Calculated properties

Formula, Symmetry, Case, Method, Energy measured from that of the C2/m ordering with an unlike-pair fraction of 42% [meV atom⁻¹]
In1 N4 Sc3, No. 12, "ordering with C2/m symmetry, 46% of pairs unlike", GGA-PBEsol, 8.472